DFT results

HSE06 on r2SCAN geometries gives an O atom (bonded to 1 Ga and 2 Zn; 2.78 Å from the defect) at an O vacancy (charge +2; the missing O was bonded to 1 Ga and 2 Zn; nearest metals Zn at 2.2 Å, Ga at 2.7 Å, Zn at 2.8 Å, Zn at 3.0 Å and Ga at 3.5 Å) in melt-quenched amorphous InGaZnO4 (quench rate 3 K/ps) (remark: such values missed their lab check; a learned potential made the glass; includes a lasting rearrangement of the glass) a ¹⁷O QCC (C_Q) of 4.56 MHz.